gas-phase ligand exchange Pt(CH3)3Cp + Si2H6 → PtH(CH3)2Cp + CH3SiH2SiH3 | ωB97X-D3(BJ) | Pt–C interatomic distance for the bond that reacts in the first reactant 2.05 Å | Pt–C Mayer bond order in the first reactant (reacting bond) 0.94 | Pt partial charge in the first reactant (Hirshfeld scheme) 0.49 e | Si–H bond length (reacting bond, second reactant) 1.49 Å | Mayer bond order (MBO) of the reactive Si–H bond in the second reactant 0.95 | second reactant's Hirshfeld charge on the reaction-site silicon atom 0.2 e